First-principles data

Si-rich a-SiN:H with 13 at.% H (Si<sub>52</sub>N<sub>56</sub>H<sub>16</sub> model), reaction Si-H + NH3 → Si-NH2 + H2 of one molecule with one Si-H bond, at one 1.49 Å bond picked for a low product, with the attacked Si bonded to 1 H, 2 N and 1 Si, and the leaving H to 1 Si, at the transition state
functional: r2SCAN+rVV10
remark: the glass is a bond-switching model
partial-Hessian imaginary frequency (remaining host atoms fixed): 1261 cm⁻¹
separation between the Si under attack and the departing H: 1.82 Å
interatomic distance from the attacked Si center to the N of the reacting molecule: 1.85 Å
distance between the N of the molecule and the transferred H: 1.31 Å
interatomic distance from the departing H to the transferring H: 1.02 Å